First-principles data

| Crystal | Case | Theory | Remark | Mo 3d5/2 core-level binding energy relative to EF (calibrated against one experimental peak) [eV] | Binding energy offset of the molybdenum 3d5/2 photoemission peak from the substrate's own peak [eV] | Mo 3d5/2 CLS in the initial-state approximation, relative to the substrate peak [eV] | Final-state relaxation term in BE(Mo 3d5/2) − BE(substrate Mo 3d5/2) [eV] |
|---|---|---|---|---|---|---|---|
| clean (110) surface of molybdenum | surface Mo atom (bonded to H and 10 Mo; level with the adsorbate-free surface's top heavy atom; one of 2 alike) beside reacted HexSH (split into C6H13S (on Mo) and H (on Mo)), 0.89 nm⁻² coverage | r2SCAN ΔSCF on r2SCAN+rVV10 geometries | its lab check passed, but had no case like this; other products may be lower | 227.74 | -0.16 | -0.02 | -0.14 |